Computed values

TaZrTiS6, sheet by r2SCAN → average DOS within approximately ±0.2 eV of the Fermi level 0.439 states/eV per atom
RuCuAl4 (P4/nmm), -2% biaxial strain in the (001) plane by r2SCAN → average DOS within approximately ±0.4 eV of the Fermi level 0.396 states/eV per atom, ⟨σ∥⟩ (tension positive) -2.725 GPa